Calculated properties

[DFT-r2SCAN] Ba3NiON2 (space group #123): rms displacement along one axis at 0 K (Ba) = 0.039 Å, rms displacement along one axis at 0 K (Ni) = 0.045 Å, rms displacement along one axis at 0 K (O) = 0.076 Å, rms displacement along one axis at 0 K (N) = 0.067 Å
[r2SCAN+rVV10] LaY3Se6 (space group #11): rms displacement along one axis at 0 K (La) = 0.036 Å, rms displacement along one axis at 0 K (Y) = 0.041 Å, rms displacement along one axis at 0 K (Se) = 0.042 Å
[DFT-r2SCAN] PbUO4 (space group #57): rms displacement along one axis at 0 K (Pb) = 0.039 Å, rms displacement along one axis at 0 K (U) = 0.027 Å, rms displacement along one axis at 0 K (O) = 0.065 Å
[r2SCAN+U] MnInO3 (space group #185): rms displacement along one axis at 0 K (Mn) = 0.039 Å, rms displacement along one axis at 0 K (In) = 0.033 Å, rms displacement along one axis at 0 K (O) = 0.054 Å
[DFT-r2SCAN] AuGaCr4S8 (space group #216): rms displacement along one axis at 0 K (Au) = 0.040 Å, rms displacement along one axis at 0 K (Ga) = 0.041 Å, rms displacement along one axis at 0 K (Cr) = 0.042 Å, rms displacement along one axis at 0 K (S) = 0.047 Å
[DFT-r2SCAN] KMoO2(AsO4) (space group #62): rms displacement along one axis at 0 K (K) = 0.066 Å, rms displacement along one axis at 0 K (Mo) = 0.035 Å, rms displacement along one axis at 0 K (As) = 0.035 Å, rms displacement along one axis at 0 K (O) = 0.061 Å
[DFT-r2SCAN] Pb2(CO3)F2 (space group #60): rms displacement along one axis at 0 K (Pb) = 0.037 Å, rms displacement along one axis at 0 K (C) = 0.058 Å, rms displacement along one axis at 0 K (O) = 0.073 Å, rms displacement along one axis at 0 K (F) = 0.071 Å
[DFT-r2SCAN] ScP5 (space group #11): rms displacement along one axis at 0 K (Sc) = 0.046 Å, rms displacement along one axis at 0 K (P) = 0.048 Å